Computed values

CdPb<sub>4</sub>STe<sub>4</sub> [R3m], (11-20) face, t<sub>film</sub> = 8.8 Å / DFT-LDA / ionization potential: 5.01 eV
AlBNP [P-6m2], C substituting for N, 1 in 12 / DFT-LDA (remark: doubtful: it includes the strain energy of another functional's geometry) / substitution energy: 4.72 eV